Computed values

Formula  Case  Method  Remark  Ground-state-site segregation energy from an interstitial site in bulk Al3Sc (negative if energetically favourable) [eV]
interstitial N at the coincidence interface of Al3Sc(111) with N-terminated wurtzite AlN(000-1)  areal solute density 1/1.16 nm⁻², commensurate 4:13 surface cells, θ = 13.9°, ε(AlN) = 3.2%, 3.2%  DFT (PBEsol)  not checked against measurements; an idealized interface, with no sites tried inside the AlN  -1.28